Calculated properties

| Compound | Space group | System | Method | Result |
|---|---|---|---|---|
| La2BiTe | Cmme | +0.75% (001) biaxial strain | r2SCAN+SOC | DOS within ~0.4 eV of E_F 0.526 states/eV per atom |
| Ir2PtPd | P4/mmm | - | HSE06 hybrid DFT | Θ_D (elastic) 370.9 K |